Compound & Symmetry & System & Functional & Result \\
\hline
Ge4SeTe3 & Pm & Sb substituting for Se, 1 in 4 & DFT-PBEsol & ΔE$_{sub}$ 0.86 eV \\
Zr6N6Te2S & P-31m & - & WC & electronic density of states near the Fermi level (within about 0.4 eV) 0.079 states/eV per atom \\
HfTaSi & P4/nmm & (100) surface, 7.6 Å film & DFT-PBEsol & electronic density of states near the Fermi level (within about 0.2 eV) 1.037 states/eV per atom \\
BaMgRu$_{2}$O$_{8}$ & I$\bar{4}$, No. 82 & - & DFT-r2SCAN & net magnetic moment μ 0.17 Bohr magnetons per atom \\